Calculated properties

Q: What does HSE06 give for Al on Zr's site next to interstitial H in monoclinic ZrO2 (P21/c) (charge -1, spin 1/2, about C1 symmetry, nucleus: O with 4 Zr at 2.16 to 2.28 Å, 2.18 Å from the atom with the most spin) (remark: this charge is never the stable one)?
A: The isotropic ¹⁷O hyperfine coupling a is 0.83 MHz, the axial ¹⁷O hyperfine coupling b (A∥ = a + 2b) is -6.18 MHz, the net spin on the atom (in its Voronoi cell) is 0.071 electrons and the net p spin on the atom (in its PAW sphere) is 0.015 electrons.

Task: estimate the DD-PBE0 on HSE06 geometries result for a Sr atom occupying a Hf lattice site in monoclinic HfO2 (charge -1, spin 1/2, about C1 symmetry, nucleus: O with 1 O at 2.09 Å and 4 Hf at 2.18 to 2.43 Å, 2.09 Å from the atom with the most spin) (remark: this charge is never the stable one).
Answer: isotropic ¹⁷O hyperfine coupling a -78.1 MHz, axial ¹⁷O hyperfine coupling b (A∥ = a + 2b) -66.4 MHz, quadrupole coupling eQVzz/h of ¹⁷O -6.28 MHz and net spin on the atom (in its Voronoi cell) 0.406 electrons

Task: estimate the DD-PBE0 on HSE06 geometries result for the complex formed by a Ca atom occupying an Al lattice site and Cu at an interstitial site in corundum (Al2O3) (charge +1, spin 1/2, about C1 symmetry, nucleus: O with 1 Cu at 1.91 Å and 4 Al at 1.91 to 2.10 Å, 1.91 Å from the atom with the most spin).
Answer: isotropic ¹⁷O hyperfine coupling a -38.0 MHz, axial ¹⁷O hyperfine coupling b (A∥ = a + 2b) -13.8 MHz, quadrupole coupling eQVzz/h of ¹⁷O 2.43 MHz and net spin on the atom (in its Voronoi cell) 0.070 electrons

Q: What does DD-PBE0 on HSE06 geometries give for a Li atom occupying a Mg lattice site in MgO (charge +1, spin 1, about Cs symmetry, nucleus: O with 5 Mg at 2.07 to 2.11 Å and 1 Li at 2.09 Å, 2.97 Å from the atom with the most spin) (remark: HSE06, which gave the structure, may spread the hole too far)?
A: The isotropic ¹⁷O hyperfine coupling a is -4.60 MHz, the axial ¹⁷O hyperfine coupling b (A∥ = a + 2b) is -5.63 MHz, the quadrupole coupling eQVzz/h of ¹⁷O is -1.24 MHz and the net spin on the atom (in its Voronoi cell) is 0.076 electrons.

Q: What does HSE06 give for the complex formed by a S atom occupying an O lattice site and a Si vacancy in alpha-quartz SiO2 (No. 154) (charge +1, spin 1/2, about C1 symmetry, nucleus: O with 1 S at 1.57 Å and 1 Si at 1.66 Å, 1.57 Å from the atom with the most spin) (remark: this charge is never the stable one)?
A: The isotropic ¹⁷O hyperfine coupling a is -0.97 MHz, the axial ¹⁷O hyperfine coupling b (A∥ = a + 2b) is -11.0 MHz, the quadrupole coupling eQVzz/h of ¹⁷O is -8.98 MHz, the field-gradient asymmetry η is 0.33, the net spin on the atom (in its Voronoi cell) is 0.059 electrons and the net p spin on the atom (in its PAW sphere) is 0.039 electrons.

Q: What does r2SCAN on HSE06 geometries give for a vanadium atom occupying a Hf lattice site in zircon-type HfSiO4 (charge 0, spin 1/2, about D2d symmetry, nucleus: O with 1 Si at 1.63 Å and 2 Hf at 2.12 to 2.26 Å, 4.33 Å from the atom with the most spin, mean of 8 alike) (remark: in a test radical the isotropic part was over 25% off the all-electron value)?
A: The isotropic ¹⁷O hyperfine coupling a is -0.29 MHz and the axial ¹⁷O hyperfine coupling b (A∥ = a + 2b) is -0.20 MHz.

Task: estimate the HSE06 result for the complex formed by a N atom occupying an O lattice site and a Zr atom occupying a La lattice site in A-type La2O3 (charge +3, spin 1/2, on the O site with 4 La at a mean 2.39 Å, about C1 symmetry, nucleus: O with 1 Zr at 2.14 Å and 4 La at 2.70 to 2.94 Å, 2.73 Å from the atom with the most spin).
Answer: isotropic ¹⁷O hyperfine coupling a -7.16 MHz, axial ¹⁷O hyperfine coupling b (A∥ = a + 2b) -4.04 MHz, quadrupole coupling eQVzz/h of ¹⁷O 1.22 MHz, field-gradient asymmetry η 0.70, net spin on the atom (in its Voronoi cell) 0.022 electrons and net s spin on the atom (in its PAW sphere) 0.001 electrons

Q: What does HSE06 give for a La atom occupying a Zr lattice site in zircon (ZrSiO4) (charge 0, spin 1/2, about C1 symmetry, nucleus: O with 1 Si at 1.66 Å and 2 Zr at 2.21 to 2.30 Å, 2.27 Å from the atom with the most spin) (remark: the defect's images may have set the spin's place)?
A: The isotropic ¹⁷O hyperfine coupling a is -52.8 MHz, the axial ¹⁷O hyperfine coupling b (A∥ = a + 2b) is -56.5 MHz, the net spin on the atom (in its Voronoi cell) is 0.338 electrons, the net s spin on the atom (in its PAW sphere) is 0.009 electrons and the net p spin on the atom (in its PAW sphere) is 0.293 electrons.

Q: What does r2SCAN on HSE06 geometries give for the complex formed by a Hf atom occupying a Ge lattice site and a Ge vacancy in alpha-quartz GeO2 (No. 152) (charge -1, spin 1/2, about C1 symmetry, nucleus: O with 1 Ge at 1.70 Å and 1 Hf at 2.10 Å, part of the defect, 2.51 Å from the atom with the most spin) (remark: in a test radical the isotropic part was over 25% off the all-electron value)?
A: The isotropic ¹⁷O hyperfine coupling a is -12.2 MHz and the axial ¹⁷O hyperfine coupling b (A∥ = a + 2b) is -5.90 MHz.

Task: estimate the DD-PBE0 on HSE06 geometries result for a Sc atom occupying a Hf lattice site in HfZrO4 (No. 7) (polar orthorhombic phase, Hf and Zr in alternate (001) planes, charge 0, spin 1/2, about C1 symmetry, nucleus: O with 2 Zr at 2.11 to 2.22 Å, 1 Hf at 2.12 Å and 1 Sc at 2.32 Å, 2.77 Å from the atom with the most spin) (remark: a lower, rearranged state exists).
Answer: isotropic ¹⁷O hyperfine coupling a -3.83 MHz, axial ¹⁷O hyperfine coupling b (A∥ = a + 2b) -4.18 MHz, quadrupole coupling eQVzz/h of ¹⁷O -1.49 MHz and net spin on the atom (in its Voronoi cell) 0.022 electrons

Task: estimate the HSE06 result for a Re atom occupying a Zn lattice site in ZnO (charge +3, spin 1, about C3v symmetry, nucleus: O with 4 Zn at 1.93 to 1.99 Å, 3.99 Å from the atom with the most spin, mean of 6 alike).
Answer: isotropic ¹⁷O hyperfine coupling a -1.26 MHz, axial ¹⁷O hyperfine coupling b (A∥ = a + 2b) -0.31 MHz, quadrupole coupling eQVzz/h of ¹⁷O -0.37 MHz, field-gradient asymmetry η 0.65, net spin on the atom (in its Voronoi cell) 0.003 electrons and net p spin on the atom (in its PAW sphere) 0.002 electrons

Q: What does DD-PBE0 on HSE06 geometries give for a Rh atom occupying a Ga lattice site in monoclinic Ga2O3 (charge +2, spin 1, on the Ga site with 6 O at a mean 2.00 Å, about Cs symmetry, nucleus: O with 1 Rh at 1.91 Å and 2 Ga at 1.91 to 2.05 Å, 1.91 Å from the atom with the most spin, mean of 2 alike)?
A: The isotropic ¹⁷O hyperfine coupling a is -14.0 MHz, the axial ¹⁷O hyperfine coupling b (A∥ = a + 2b) is -21.3 MHz, the quadrupole coupling eQVzz/h of ¹⁷O is -4.13 MHz and the net spin on the atom (in its Voronoi cell) is 0.248 electrons.

Q: What does PBEsol on HSE06 geometries give for a Cl atom occupying an O lattice site in cubic Y2O3 (No. 206) (charge 0, spin 1/2, about C1 symmetry, nucleus: O with 4 Y at 2.23 to 2.29 Å, 3.87 Å from the atom with the most spin)?
A: The isotropic ¹⁷O hyperfine coupling a is -12.4 MHz, the axial ¹⁷O hyperfine coupling b (A∥ = a + 2b) is -2.13 MHz, the quadrupole coupling eQVzz/h of ¹⁷O is -0.55 MHz and the net spin on the atom (in its Voronoi cell) is 0.046 electrons.

Q: What does PBEsol on HSE06 geometries give for an Ag atom occupying a Ti lattice site in tetragonal SrTiO3 (charge 0, spin 1/2, about C1 symmetry, nucleus: O with 1 Ag at 1.97 Å, 1 Ti at 2.02 Å and 3 Sr at 2.59 to 2.83 Å, 1.97 Å from the atom with the most spin) (remark: this charge is never the stable one; some of the distortion may be the host's own)?
A: The isotropic ¹⁷O hyperfine coupling a is -11.6 MHz, the axial ¹⁷O hyperfine coupling b (A∥ = a + 2b) is -6.32 MHz, the quadrupole coupling eQVzz/h of ¹⁷O is -8.68 MHz and the net spin on the atom (in its Voronoi cell) is 0.036 electrons.

Q: What does HSE06 give for Li on Zn's site next to Mg on Zn's site in InGaZnO4 (P2/m) (Ga and Zn ordered in rows, charge 0, spin 1/2, about C1 symmetry, nucleus: O with 1 Ga at 1.91 Å, 1 Li at 2.03 Å and 1 Zn at 2.03 Å, with the most spin)?
A: The isotropic ¹⁷O hyperfine coupling a is -50.5 MHz, the axial ¹⁷O hyperfine coupling b (A∥ = a + 2b) is -127 MHz, the quadrupole coupling eQVzz/h of ¹⁷O is -13.7 MHz, the field-gradient asymmetry η is 0.35, the net spin on the atom (in its Voronoi cell) is 0.842 electrons and the net s spin on the atom (in its PAW sphere) is 0.012 electrons.